Calculated properties

Calculations on Al6TeSe5 (C2/m, No. 12) with AM05 (remark: doubtful: it includes the strain energy of another functional's geometry) yield an energy of mixing from AlTe and AlSe in the Fm-3m structure of 10.36 meV/atom.